Calculated properties

The reaction Y-O-H* + Sn(NMe2)4 → Y-O-Sn(NMe2)3* + HNMe2 (next cycle's ligand exchange; following O-H* + YCp3 → O-Y(C5H5)2* + CpH and then O-Y(C5H5)2* + H2O → O-Y(C5H5)(OH)* + CpH and then O-Y(C5H5)(OH)* + H2O → O-Y(OH)2* + CpH; the grafted Y is bonded to three O and one OH of the surface) on SiO₂(101) (α-cristobalite, 4.9 single silanols/nm²) (computational cell spanning 1.63 nm^2) was studied in RPBE//r²SCAN+rVV10 (remark: r2SCAN+rVV10 missed its lab check on barriers; a barrierless path may exist; a surface group had already gained or lost an atom, unlike in the equation; the starting fragment isn't quite the equation's), where its reaction barrier with respect to the adsorbed initial state equals 0.36 eV, its ΔE‡ relative to separated reactants equals 0.31 eV, its reverse barrier height measured from the adsorbed product state equals 0.25 eV and its effective barrier with desorption included (largest climb from any state to a later one along the reaction path) equals 0.36 eV.